[DD-PBE0 on HSE06 geometries] cubic diamond (carbon), substitutional Nb, charge 0, spin 1/2, about D2d symmetry, nucleus: C with 4 C at 1.54 to 1.56 Å, 2.96 Å from the atom with the most spin, mean of 4 alike: carbon-13 contact hyperfine coupling = -1.54 MHz, b(¹³C) (where A∥ = a + 2b) = 0.55 MHz, spin density integrated over the atom's Voronoi cell = 0.000 electrons
[RPBE ΔSCF on r2SCAN+rVV10 geometries] pristine NiSi(010) in the Pnma setting with b as the smallest lattice parameter, N atom (bonded to 2 C and Hf, and to Si of the surface) of intact adsorbed HfCp(NMe2)3, surface coverage 0.44 nm⁻² (remark: not checked against measurements; the thin slab distorts; the surface is metastable, as it has a lower form): core-level N 1s binding-energy shift (relative to N bonded to 2 C and Hf in gaseous HfCp(NMe2)3, a mean over 3 such atoms, after adding the adsorbate-free surface's work function) = 1.28 eV
[r2SCAN-D4//ωB97X-D3(BJ)] intermediate of the gas-phase ligand exchange Co(acac)2 + SiCl4 → Co(acac)Cl + SiCl3OC(CH3)(CHC(CH3)(O)), quartet, with both the old and the new bonds; acac: acetylacetonate (remark: not checked against measurements): enthalpy relative to the separated reactants at 298 K = 13.6 kJ/mol
[HSE06 on r2SCAN geometries] amorphous oxide with a metal composition of In:Ga:Zn = 5:1:6, In atom (bonded to 5 O and 1 H; to 5 O without the defect; 1.87 Å from the defect) at interstitial H (charge -1; as H on metal; nearest metals Zn at 1.7 Å, In at 1.9 Å, Zn at 2.2 Å, Zn at 3.3 Å and Zn at 3.3 Å) (remark: such values missed their lab check, which had only other elements; a learned potential made the glass; usually not the lowest form at this charge): nuclear quadrupole interaction constant C_Q(¹¹⁵In) = 278 MHz
[r2SCAN molecular dynamics] GaInAs2, primary Ga recoil, near-[-1-1-1] kick (about 3° off) in CuAu-ordered zinc blende, 144-atom cell, T = 0 K, struck atom bonded to 4 As, 68° from the nearest bond, line passing 2.2 Å from the In atom 3.5 Å ahead (remark: not checked against measurements): TDE for any surviving defect = 7.24 eV, threshold displacement energy for Frenkel pair formation (not necessarily involving the struck atom) = 7.24 eV
[LAK with a full core hole on r2SCAN geometries] amorphous In-Zn-O with In:Zn = 5:1, O atom (neighbours In at 2.10 Å (which has 5 O), In at 2.11 Å (6 O), In at 2.15 Å (5 O)), sample 7, generated by quenching, no defect introduced, smeared by 1 eV, energy axis anchored to the peak position measured for ZnO (remark: not checked against measurements; a learned potential made the glass): σ_peak (O K-edge absorption, 1st of 3 peaks) = 0.94 Mb, O K-edge XANES peak height (absolute cross section, 2nd of 3 peaks) = 0.72 Mb, absolute height of the 3rd of 3 oxygen K-edge absorption peaks = 0.42 Mb
[optB88-vdW//rev-vdW-DF2] the reaction Ru(PhEt)(chd)* → Ru(PhEt)* + chd* on Ru(10-15) precovered with 1.2 PhEt per nm², 1.69 nm² cell, PhEt: ethylbenzene, chd: 1,3-cyclohexadiene (remark: the same calculation in rev-vdW-DF2 missed its lab check on clean surfaces' barriers; close to its periodic image, so may depend on the cell's size): apparent activation barrier, referenced to the gas-phase reactant = -4.72 eV, change in apparent activation energy relative to the clean surface, both measured from the gas phase = 0.12 eV
[optB88-vdW//rev-vdW-DF2] Al(N(CH3)2)3 adsorbed on Al/Ni-terminated NiAl(110) precovered with 3.0 (EtCp) per nm², 1.64 nm² cell (remark: the same calculation in rev-vdW-DF2 missed its lab check on clean surfaces; it may split as it lands; it binds differently on the clean surface): coverage-induced change in adsorption energy from the clean surface (positive if weaker) = 1.44 eV
[binary-encounter-Bethe (BEB) theory on Hartree-Fock orbitals with an ωB97M-V threshold] gaseous SnH3(iPr), name: trihydrido(isopropyl)tin (remark: this method missed its lab check): total electron ionization (EI) cross-section maximum = 13.3 Å²
[r2SCAN ΔSCF on r2SCAN+rVV10 geometries] pristine nickel (111) substrate, C atom (in C2H5S; bonded to 2 H, C and S) of reacted EtSH (split into C2H5S (on Ni) and H (on Ni)), surface coverage 1.20 nm⁻² (remark: not checked against measurements; other products may be lower): core-level C 1s binding-energy shift (relative to C bonded to 2 H, C and S in gaseous EtSH, after adding the adsorbate-free surface's work function) = -1.69 eV, initial-state part of the C 1s shift (relative to C bonded to 2 H, C and S in gaseous EtSH, after adding the adsorbate-free surface's work function) = 1.19 eV, final-state (screening) part of the C 1s shift (relative to C bonded to 2 H, C and S in gaseous EtSH, after adding the adsorbate-free surface's work function) = -2.88 eV
[optB88-vdW//rev-vdW-DF2] surface dissociation step PH2* + * → PH* + H* on Al/Ru-terminated RuAl(110) (remark: the same calculation in rev-vdW-DF2 missed its lab check; the saddle is mainly another motion than the bond's breaking): activation barrier relative to the adsorbed reactant = 0.45 eV
[r2SCAN] silicon carbide in P63mc, N interstitial at the C-core 30° basal Shockley partial dislocation, 4H polytype, Burgers vector 1/3⟨1-100⟩, line along ⟨11-20⟩, glide plane (0001), core structure: glide set, with its core atoms paired along the line, one defect per 12.3 Å of line (remark: not checked against measurements): ε(+1/-1) − E_VBM,bulk at the core = 1.30 eV, charge transition level ε(+3/+1) in the bulk, relative to the VBM = 0.36 eV, charge transition level ε(+1/0) in the bulk, relative to the VBM = 0.58 eV, charge transition level ε(0/-1) in the bulk, relative to the VBM = 1.67 eV